Relaxed structures from a DFT study of the reaction OH* + MeOH → OMe* + H2O (surface group's replacement) on amorphous InGaZnO4 with 6.9 OH per nm²

They can include metastable forms, forms that only their symmetry keeps from distorting, and reference structures, such as a clean host or a free molecule. Many lattices were held, and may come from another functional. Learned potentials proposed many of the starting structures, and made any amorphous part.

A slab (1 C, 12 Ga, 16 H, 12 In, 55 O and 12 Zn atoms), relaxed in r2SCAN+rVV10 with the first 49 atoms held:
108
Lattice="10.829 0 0 0.3179 10.7511 0 0 0 27.5" pbc="T T F"
H 6.159 1.301 6.038
H 9.985 6.903 6
O 6.706 1.677 6.732
H 1.831 8.44 6.737
O 10.09 6.826 6.95
O 8.868 9.608 7.05
H 6.772 5.285 7.134
O 2.513 8.651 7.381
H 3.297 10.146 7.561
Zn 3.717 7.121 7.902
Zn 6.086 3.032 8.03
O 6.423 4.947 7.963
O 2.601 5.678 8.016
In 7.698 0.346 8.124
Zn 0.766 6.134 8.088
Ga 9.493 8.29 8.071
O 3.888 10.652 8.162
O 5.386 7.717 8.442
O 4.489 2.702 9.114
O 0.259 7.92 9.051
O 1.716 3.176 9.243
Zn 1.709 9.127 9.236
Ga 4.83 9.322 9.173
O 7.258 2.042 9.269
In 2.622 1.39 9.402
H 9.552 5.044 9.396
O 10.501 5.272 9.447
O 6.345 10.305 9.376
O 8.415 7.617 9.45
In 3.377 4.463 9.578
In 6.727 6.307 9.645
O 9.246 10.389 9.787
O 0.994 0.127 9.881
O 3.435 8.629 10.243
In 5.629 1.426 10.6
O 8.09 4.944 10.619
O 4.987 5.459 10.582
Ga 10.218 0.599 10.681
O 9.913 2.411 10.734
Zn 8.079 2.971 10.749
In 10.23 7.105 10.838
In 7.68 9.351 10.783
In 0.573 3.853 10.89
O 3.678 0.929 11.12
O 2.184 5.177 11.183
Zn 4.381 7.154 11.381
O 6.287 7.765 11.385
O 6.467 2.804 11.964
Zn 2.419 8.977 11.968
O 0.56 8.51 11.886
O 6.582 0.073 11.975
O 1.542 2.362 12.124
O 10.404 5.534 12.217
Zn 5.665 4.573 12.299
Ga 8.677 4.975 12.446
O 9.96 0.344 12.533
O 8.763 8.309 12.476
Ga 2.897 1.192 12.873
O 3.302 7.319 12.905
Ga 7.097 7.54 13.08
Ga 10.279 9.336 13.11
O 8.902 3.289 13.212
O 7.176 5.71 13.227
In 2.3 5.429 13.285
O 3.047 10.103 13.334
In 10.757 2.18 13.457
In 6.558 1.269 13.6
O 4.263 4.613 13.677
O 4.458 1.652 13.885
O 6.009 8.463 14.216
Zn 4.1 8.611 14.161
O 1.636 1.331 14.468
O 0.968 4.072 14.536
Ga 4.736 3.241 14.784
O 1.317 6.613 14.829
O 10.798 9.602 14.867
O 7.467 0.021 15.024
O 6.608 2.941 15.036
Ga 8.411 3.375 15.03
Zn 1.891 10.288 15.21
H 1.856 7.293 15.291
O 9.757 2.129 15.475
O 9.124 4.976 15.541
Ga 6.959 9.231 15.624
Zn 9.235 0.318 15.746
O 2.918 8.68 15.75
Ga 0.215 5.373 15.76
O 8.299 7.983 15.773
In 1.487 2.558 16.113
H 4.367 0.354 16.274
O 3.62 3.168 16.299
Zn 10.249 8.448 16.336
Ga 8.493 6.355 16.633
H 3.429 8.776 16.564
H 3.699 3.927 16.89
O 1.411 0.669 17.036
O 10.33 6.677 17.003
O 5.779 9.457 16.989
C 4.936 0.019 17.156
O 0.98 4.292 17.2
H 5.723 0.765 17.337
O 10.006 10.115 17.406
H 0.615 0.42 17.532
O 7.175 5.796 17.714
H 4.252 0.022 18.01
H 0.508 4.348 18.037
H 6.626 6.536 17.995
H 9.347 10.07 18.105

A slab (1 C, 12 Ga, 16 H, 12 In, 55 O and 12 Zn atoms), relaxed in r2SCAN+rVV10 with the first 49 atoms held:
108
Lattice="10.829 0 0 0.3179 10.7511 0 0 0 27.5" pbc="T T F"
H 6.159 1.301 6.038
H 9.985 6.903 6
O 6.706 1.677 6.732
H 1.831 8.44 6.737
O 10.09 6.826 6.95
O 8.868 9.608 7.05
H 6.772 5.285 7.134
O 2.513 8.651 7.381
H 3.297 10.146 7.561
Zn 3.717 7.121 7.902
Zn 6.086 3.032 8.03
O 6.423 4.947 7.963
O 2.601 5.678 8.016
In 7.698 0.346 8.124
Zn 0.766 6.134 8.088
Ga 9.493 8.29 8.071
O 3.888 10.652 8.162
O 5.386 7.717 8.442
O 4.489 2.702 9.114
O 0.259 7.92 9.051
O 1.716 3.176 9.243
Zn 1.709 9.127 9.236
Ga 4.83 9.322 9.173
O 7.258 2.042 9.269
In 2.622 1.39 9.402
H 9.552 5.044 9.396
O 10.501 5.272 9.447
O 6.345 10.305 9.376
O 8.415 7.617 9.45
In 3.377 4.463 9.578
In 6.727 6.307 9.645
O 9.246 10.389 9.787
O 0.994 0.127 9.881
O 3.435 8.629 10.243
In 5.629 1.426 10.6
O 8.09 4.944 10.619
O 4.987 5.459 10.582
Ga 10.218 0.599 10.681
O 9.913 2.411 10.734
Zn 8.079 2.971 10.749
In 10.23 7.105 10.838
In 7.68 9.351 10.783
In 0.573 3.853 10.89
O 3.678 0.929 11.12
O 2.184 5.177 11.183
Zn 4.381 7.154 11.381
O 6.287 7.765 11.385
O 6.467 2.804 11.964
Zn 2.419 8.977 11.968
O 0.56 8.509 11.886
O 6.583 0.073 11.977
O 1.541 2.361 12.125
O 10.405 5.534 12.218
Zn 5.666 4.574 12.297
Ga 8.679 4.973 12.445
O 9.957 0.344 12.532
O 8.764 8.309 12.475
Ga 2.896 1.193 12.874
O 3.299 7.32 12.904
Ga 7.099 7.537 13.078
Ga 10.281 9.336 13.109
O 8.902 3.287 13.21
O 7.177 5.707 13.226
In 2.296 5.433 13.285
O 3.044 10.105 13.331
In 10.755 2.179 13.458
In 6.553 1.27 13.601
O 4.26 4.615 13.671
O 4.454 1.65 13.895
O 6.005 8.454 14.21
Zn 4.096 8.614 14.162
O 1.631 1.331 14.469
O 0.966 4.074 14.535
Ga 4.734 3.246 14.781
O 1.318 6.615 14.836
O 10.797 9.606 14.866
O 7.446 0.031 15.048
O 6.605 2.945 15.033
Ga 8.408 3.374 15.027
Zn 1.897 10.288 15.212
H 1.861 7.289 15.303
O 9.75 2.127 15.474
O 9.121 4.979 15.531
Ga 6.939 9.231 15.618
Zn 9.227 0.316 15.746
Ga 0.211 5.373 15.76
O 8.296 7.995 15.766
O 2.922 8.685 15.755
In 1.493 2.56 16.113
O 3.62 3.183 16.298
Zn 10.249 8.448 16.333
H 3.482 8.808 16.535
Ga 8.483 6.36 16.614
H 5.213 0.749 16.7
H 3.695 3.947 16.882
O 5.688 9.412 16.928
O 1.429 0.675 17.042
O 10.317 6.677 17
O 0.973 4.291 17.2
O 10.019 10.116 17.404
H 0.63 0.421 17.532
C 5.438 10.71 17.457
O 7.146 5.806 17.675
H 4.414 10.746 17.847
H 6.586 6.548 17.929
H 0.5 4.345 18.037
H 9.377 10.075 18.119
H 5.81 0.199 18.278

A slab (1 C, 12 Ga, 16 H, 12 In, 55 O and 12 Zn atoms), relaxed in r2SCAN+rVV10 with the first 49 atoms held:
108
Lattice="10.829 0 0 0.3179 10.7511 0 0 0 27.5" pbc="T T F"
H 6.159 1.301 6.038
H 9.985 6.903 6
O 6.706 1.677 6.732
H 1.831 8.44 6.737
O 10.09 6.826 6.95
O 8.868 9.608 7.05
H 6.772 5.285 7.134
O 2.513 8.651 7.381
H 3.297 10.146 7.561
Zn 3.717 7.121 7.902
Zn 6.086 3.032 8.03
O 6.423 4.947 7.963
O 2.601 5.678 8.016
In 7.698 0.346 8.124
Zn 0.766 6.134 8.088
Ga 9.493 8.29 8.071
O 3.888 10.652 8.162
O 5.386 7.717 8.442
O 4.489 2.702 9.114
O 0.259 7.92 9.051
O 1.716 3.176 9.243
Zn 1.709 9.127 9.236
Ga 4.83 9.322 9.173
O 7.258 2.042 9.269
In 2.622 1.39 9.402
H 9.552 5.044 9.396
O 10.501 5.272 9.447
O 6.345 10.305 9.376
O 8.415 7.617 9.45
In 3.377 4.463 9.578
In 6.727 6.307 9.645
O 9.246 10.389 9.787
O 0.994 0.127 9.881
O 3.435 8.629 10.243
In 5.629 1.426 10.6
O 8.09 4.944 10.619
O 4.987 5.459 10.582
Ga 10.218 0.599 10.681
O 9.913 2.411 10.734
Zn 8.079 2.971 10.749
In 10.23 7.105 10.838
In 7.68 9.351 10.783
In 0.573 3.853 10.89
O 3.678 0.929 11.12
O 2.184 5.177 11.183
Zn 4.381 7.154 11.381
O 6.287 7.765 11.385
O 6.467 2.804 11.964
Zn 2.419 8.977 11.968
O 0.559 8.507 11.891
O 6.584 0.073 11.979
O 1.543 2.358 12.12
O 10.404 5.532 12.216
Zn 5.667 4.574 12.295
O 9.96 0.342 12.534
Ga 8.68 4.972 12.451
O 8.76 8.309 12.483
Ga 2.897 1.192 12.875
O 3.305 7.322 12.906
Ga 7.093 7.539 13.076
Ga 10.279 9.335 13.115
O 8.894 3.272 13.197
O 7.173 5.708 13.226
In 2.307 5.436 13.285
O 3.044 10.105 13.33
In 10.755 2.181 13.451
In 6.564 1.282 13.597
O 4.27 4.621 13.677
O 4.459 1.652 13.894
O 6.004 8.448 14.217
Zn 4.092 8.618 14.17
O 1.624 1.327 14.465
O 0.992 4.08 14.524
Ga 4.736 3.246 14.783
O 1.332 6.63 14.838
O 10.783 9.599 14.879
O 7.46 0.042 15.041
O 6.612 2.958 15.035
Ga 8.416 3.394 15.022
Zn 1.888 10.285 15.214
H 1.872 7.299 15.316
O 9.156 5.024 15.412
O 9.756 2.148 15.481
Ga 6.916 9.263 15.618
Zn 9.239 0.331 15.749
Ga 0.222 5.388 15.738
O 8.251 8.016 15.841
O 2.926 8.695 15.767
In 1.489 2.565 16.105
H 5.542 5.802 16.206
O 3.622 3.175 16.299
Zn 10.218 8.458 16.364
H 3.496 8.871 16.532
Ga 8.48 6.337 16.572
H 3.683 3.96 16.859
O 5.625 9.518 16.881
O 1.427 0.682 17.034
O 10.293 6.668 16.999
O 0.972 4.306 17.182
H 5.567 10.439 17.155
C 5.831 5.984 17.257
O 10.014 10.135 17.416
H 0.642 0.43 17.546
O 7.16 5.58 17.53
H 5.657 7.047 17.47
H 5.163 5.404 17.908
H 0.507 4.373 18.022
H 9.363 10.1 18.123

A slab (1 C, 12 Ga, 16 H, 12 In, 55 O and 12 Zn atoms), relaxed in r2SCAN+rVV10 with the first 49 atoms held:
108
Lattice="10.829 0 0 0.3179 10.7511 0 0 0 27.5" pbc="T T F"
H 6.159 1.301 6.038
H 9.985 6.903 6
O 6.706 1.677 6.732
H 1.832 8.44 6.737
O 10.09 6.826 6.95
O 8.868 9.608 7.05
H 6.772 5.285 7.134
O 2.513 8.651 7.381
H 3.297 10.146 7.561
Zn 3.717 7.121 7.902
Zn 6.086 3.032 8.03
O 6.423 4.947 7.963
O 2.601 5.678 8.016
In 7.698 0.346 8.124
Zn 0.766 6.134 8.088
Ga 9.493 8.29 8.071
O 3.888 10.652 8.162
O 5.386 7.717 8.442
O 4.489 2.702 9.114
O 0.259 7.92 9.051
O 1.716 3.176 9.243
Zn 1.709 9.127 9.236
Ga 4.83 9.322 9.173
O 7.258 2.042 9.269
In 2.622 1.39 9.402
H 9.552 5.044 9.396
O 10.501 5.272 9.447
O 8.415 7.617 9.45
O 6.345 10.305 9.376
In 3.377 4.463 9.578
In 6.727 6.307 9.645
O 9.246 10.39 9.787
O 0.994 0.127 9.881
O 3.435 8.628 10.243
In 5.629 1.426 10.6
O 8.09 4.944 10.619
O 4.987 5.459 10.582
Ga 10.218 0.599 10.681
O 9.913 2.411 10.734
Zn 8.079 2.971 10.749
In 10.23 7.105 10.838
In 7.68 9.351 10.783
In 0.573 3.853 10.89
O 3.678 0.929 11.12
O 2.184 5.177 11.183
Zn 4.381 7.154 11.381
O 6.286 7.765 11.385
O 6.467 2.804 11.964
Zn 2.419 8.978 11.968
O 0.559 8.51 11.888
O 6.579 0.07 11.978
O 1.542 2.361 12.123
O 10.404 5.536 12.218
Zn 5.665 4.573 12.298
Ga 8.679 4.973 12.445
O 9.957 0.345 12.533
O 8.762 8.309 12.482
Ga 2.897 1.193 12.875
O 3.303 7.321 12.905
Ga 7.096 7.534 13.074
Ga 10.28 9.337 13.113
O 8.9 3.287 13.21
O 7.177 5.705 13.226
In 2.302 5.433 13.286
O 3.047 10.106 13.33
In 10.755 2.181 13.455
In 6.557 1.273 13.6
O 4.263 4.613 13.674
O 4.457 1.648 13.896
O 6.009 8.438 14.221
Zn 4.098 8.616 14.166
O 1.629 1.33 14.467
O 0.966 4.078 14.532
Ga 4.734 3.243 14.785
O 1.335 6.614 14.843
O 10.794 9.605 14.871
O 7.458 0.03 15.039
O 6.607 2.944 15.038
Ga 8.41 3.383 15.029
Zn 1.902 10.287 15.211
H 1.872 7.289 15.313
O 9.754 2.136 15.477
O 9.123 4.993 15.522
Ga 6.927 9.246 15.62
Zn 9.234 0.322 15.745
Ga 0.214 5.381 15.758
O 8.279 8.018 15.841
O 2.932 8.692 15.764
In 1.483 2.562 16.11
O 3.613 3.185 16.295
Zn 10.243 8.463 16.354
H 3.513 8.847 16.524
Ga 8.489 6.359 16.631
H 5.625 0.824 16.9
H 3.679 3.957 16.87
O 5.629 9.492 16.873
O 1.43 0.679 17.041
O 10.325 6.683 17
O 0.972 4.295 17.197
O 10.031 10.139 17.413
C 5.153 0.019 17.479
H 0.633 0.421 17.531
H 4.084 0.251 17.567
O 7.183 5.741 17.696
H 0.497 4.35 18.033
H 6.597 6.454 17.972
H 9.386 10.103 18.126
H 5.587 0.028 18.489

A slab (1 C, 12 Ga, 16 H, 12 In, 55 O and 12 Zn atoms), relaxed in r2SCAN+rVV10 with the first 49 atoms held:
108
Lattice="10.829 0 0 0.3179 10.7511 0 0 0 27.5" pbc="T T F"
H 6.159 1.301 6.038
H 9.985 6.903 6
O 6.706 1.677 6.732
H 1.831 8.44 6.737
O 10.09 6.826 6.95
O 8.868 9.608 7.05
H 6.772 5.285 7.134
O 2.513 8.651 7.381
H 3.297 10.146 7.561
Zn 3.717 7.121 7.902
Zn 6.086 3.032 8.03
O 6.423 4.947 7.963
O 2.601 5.678 8.016
In 7.698 0.346 8.124
Zn 0.766 6.134 8.088
Ga 9.493 8.29 8.071
O 3.888 10.652 8.162
O 5.386 7.717 8.442
O 4.489 2.702 9.114
O 0.259 7.92 9.051
O 1.716 3.176 9.243
Zn 1.709 9.127 9.236
Ga 4.83 9.322 9.173
O 7.258 2.042 9.269
In 2.622 1.39 9.402
H 9.552 5.044 9.396
O 10.501 5.272 9.447
O 6.345 10.305 9.376
O 8.415 7.617 9.45
In 3.377 4.463 9.578
In 6.727 6.307 9.645
O 9.246 10.389 9.787
O 0.994 0.127 9.881
O 3.435 8.629 10.243
In 5.629 1.426 10.6
O 8.09 4.944 10.619
O 4.987 5.459 10.582
Ga 10.218 0.599 10.681
O 9.913 2.411 10.734
Zn 8.079 2.971 10.749
In 10.23 7.105 10.838
In 7.68 9.351 10.783
In 0.573 3.853 10.89
O 3.678 0.929 11.12
O 2.184 5.177 11.183
Zn 4.381 7.154 11.381
O 6.287 7.765 11.385
O 6.467 2.804 11.964
Zn 2.419 8.977 11.968
O 0.571 8.501 11.883
O 6.578 0.074 11.971
O 1.542 2.364 12.124
O 10.404 5.534 12.225
Zn 5.669 4.58 12.299
Ga 8.672 4.98 12.442
O 8.778 8.316 12.419
O 9.961 0.345 12.527
Ga 2.889 1.192 12.867
O 3.295 7.32 12.908
Ga 7.133 7.563 13.122
Ga 10.276 9.333 13.084
O 8.9 3.282 13.191
O 7.175 5.718 13.231
In 2.291 5.437 13.282
O 3.025 10.109 13.335
In 10.753 2.173 13.446
In 6.519 1.251 13.601
O 4.253 4.616 13.674
O 4.436 1.646 13.896
O 5.981 8.529 14.192
Zn 4.086 8.619 14.157
O 1.634 1.342 14.471
O 0.953 4.073 14.537
Ga 4.707 3.24 14.779
O 10.81 9.62 14.834
O 1.328 6.602 14.862
O 7.443 0.031 15.029
O 6.581 2.937 15.041
Ga 8.389 3.322 14.995
Zn 1.88 10.295 15.188
H 1.868 7.283 15.32
O 8.357 7.875 15.281
O 9.749 2.107 15.46
O 9.109 4.896 15.554
Ga 7.037 9.185 15.581
Zn 9.219 0.31 15.747
Ga 0.195 5.357 15.759
O 2.916 8.704 15.764
In 1.462 2.559 16.113
Zn 10.258 8.416 16.221
O 3.589 3.194 16.297
Ga 8.441 6.4 16.39
H 3.381 8.828 16.601
H 3.624 3.995 16.835
O 10.24 6.681 16.943
O 1.344 0.668 17.026
O 0.955 4.296 17.211
O 6.328 9.154 17.24
O 6.979 6.27 17.44
O 9.82 9.991 17.354
H 6.33 8.23 17.538
H 0.592 0.434 17.587
H 6.698 4.197 17.568
H 9.047 9.886 17.922
H 0.464 4.339 18.037
C 6.774 5.092 18.202
H 5.833 5.197 18.753
H 7.574 4.928 18.937
